Computed values

Within DFT (PBEsol), a neutral C interstitial in Ni2Cu3Al3 (P-62m) (24-atom cell) is found to have a density of states within about 0.4 eV of the Fermi level of 0.360 states/eV per atom. Within HSE06 hybrid DFT, BaMg2TeS2 (Immm) is found to have a lattice constant a of 4.208 Å, a lattice constant b of 5.420 Å, a lattice constant c of 13.81 Å, a density of 3.982 g/cm³, a mean distance to the nearest neighbour of 2.700 Å and a mean distance from S to its 2 nearest neighbours of 2.486 Å. Within BEEF-vdW, VSnSSe3 (Pm) is found to have a net magnetic moment of 0.1 μB per atom. Within r²SCAN+D3(BJ), a (11-20)-oriented Mg5Zn surface (P-6m2) (6.3 Å film) is found to have a work function of 3.4 eV. Within HSE06@PBE, a sheet of Ge2Sb2Se5 (P-3m1) (2 layers) is found to have an electron affinity of 4.6 eV. Zr substituting for Nb (next to 12 Nb, 1 Pd and 1 W) in Nb6WPd (I4/mmm) (1 in 24) was studied in HSE06 hybrid DFT, where its substitution energy equals 0.5 eV. Within HSE06 hybrid DFT, the (110) surface of NbReS2Te2 (Imm2) (10.2 Å film) (remark: doubtful: it includes the strain energy of another functional's geometry) is found to have a surface energy of 0.4 J/m². a (110)-oriented Ca3MgAg2 surface (P4/mmm) (10.3 Å film) was studied in DFT (PBEsol), where its density of states within about 0.2 eV of the Fermi level equals 0.817 states/eV per atom. Within OFR2, neutral antisite phosphorus on the tellurium sublattice (PTe) in UPTe (I4/mmm) (30-atom cell) is found to have a density of states within about 0.4 eV of the Fermi level of 1.289 states/eV per atom, a spin polarisation near the Fermi level of 63.76 %, a net spin moment of the cell of 16.6 μB and a largest spin moment on one atom of 1.704 μB. Within vdW-DF2, Nb3Mo3AgAl (R3) is found to have a density of states within about 0.4 eV of the Fermi level of 1.065 states/eV per atom. Within HISS, a (100)-oriented MgAgZn2 surface (I-4m2) (8.2 Å film) is found to have a density of states within about 0.2 eV of the Fermi level of 0.260 states/eV per atom. Within HSEsol, a (100)-oriented vanadium dioxide surface (Cmcm) (8.4 Å film) is found to have a net magnetic moment of 0.3 μB per atom. Within DFT (PBEsol), the (001) surface of ErTiGe (P4/nmm) (7.6 Å film) is found to have a mean distance to the nearest neighbour of 2.784 Å, a distance between the film's outermost nuclei of 5.154 Å and a shortest distance between two atoms of 2.712 Å. A tantalum dopant on a lanthanum site (TaLa) in LaAu5 (P6/mmm) (1 in 6) was studied in SOGGA (remark: doubtful: it includes the strain energy of another functional's geometry), where its substitution energy equals 4.7 eV. A zinc dopant on an aluminum site (ZnAl) in AuCu2AlS4 (I-42m) (1 in 4) was studied in HSE06 hybrid DFT, where its substitution energy equals 2.0 eV. A sulfur dopant on a fluorine site (SF) in Cs3GaF6 (R-3) (1 in 24) was studied in HSE06 hybrid DFT, where its calculated widest gap near the Fermi level equals 3.425 eV, its calculated gap between filled and empty levels equals 2.053 eV, its net spin moment of the cell equals 1 μB and its largest spin moment on one atom equals 0.653 μB. Within HSE06 hybrid DFT, TaNi (P4/nmm) is found to have a volume of 14 Å³ per atom. a (101)-oriented FrAlGe surface (P4/nmm) (7.9 Å film) was studied in DFT (PBEsol), where its work function equals 2.0 eV. The (100) surface of ZrMoN (P4/nmm) (4.8 Å film) was studied in r2SCAN meta-GGA, where its density of states within about 0.2 eV of the Fermi level equals 0.941 states/eV per atom. Within DFT (PBEsol), CoPtNiSi3 (R3m) is found to have a density of states within about 0.4 eV of the Fermi level of 0.485 states/eV per atom. Within HSE06 hybrid DFT, a sulfur dopant on an oxygen site (SO) in ilmenite-type lithium niobate (1 in 24) (remark: doubtful: the cell isn't fully relaxed) is found to have a calculated widest gap near the Fermi level of 4.136 eV and a calculated gap between filled and empty levels of 4.136 eV. Experimentally, undoped LiNbO3 (R3c) has an optical gap of 3.9 eV (single crystal). An iodine dopant on a bromine site (IBr) in a sheet of At2Br (1 in 12) was studied in r2SCAN meta-GGA (remark: doubtful), where its electron affinity equals 4.8 eV. a (110)-oriented TiPt2Cu surface (P4/mmm) (9.1 Å film) was studied in EAM (force field), where its surface energy equals 1.7 J/m². Within HSE06 hybrid DFT, the (110) surface of Ti2CoCu (Fm-3m) (4.2 Å film) is found to have a work function of 4.0 eV. a (101)-oriented Ti2WGe2 surface (P4/mbm) (12.3 Å film) was studied in BEEF-vdW (remark: doubtful: it includes the strain energy of another functional's geometry), where its surface energy equals 2.1 J/m². Within MS-B86bl, a (100)-oriented MgTiZn surface (P4/nmm) (7.9 Å film) is found to have a density of states within about 0.2 eV of the Fermi level of 0.777 states/eV per atom. Within GAM, a (010)-oriented TiWNi2Si2 surface (P21/m) (3.6 Å film) is found to have a density of states within about 0.2 eV of the Fermi level of 0.889 states/eV per atom. Al substituting for Sn (site 2 of 3) in CaNb6Sn6 (P6/mmm) (1 in 18) was studied in rev-vdW-DF2 (remark: doubtful: it includes the strain energy of another functional's geometry), where its substitution energy equals 0.2 eV. An arsenic dopant on a sulfur site (AsS) in LiLuS2 (R-3m) (1 in 14) was studied in SevenNet-l3i5 (machine-learned potential), where its substitution energy equals 2.7 eV. Within HSE06 hybrid DFT, ordered KNa0.5Li0.5Te (P-4m2) is found to have a lattice constant a of 4.956 Å, a lattice constant c of 8.019 Å, a density of 3.063 g/cm³, a mean distance to the nearest neighbour of 3.196 Å and a mean distance from K to its 9 nearest neighbours of 3.663 Å. Neutral antisite tin on the zirconium sublattice (SnZr) (next to 3 C) in Zr4Sn2CN (P-3m1) (32-atom cell, from the pure elements) was studied in N12 (remark: doubtful: it includes the strain energy of another functional's geometry), where its formation energy equals 3.9 eV. Within HSE12s, a (11-20)-oriented Pd2NiAu surface (R-3m) (6.9 Å film) is found to have a work function of 4.6 eV.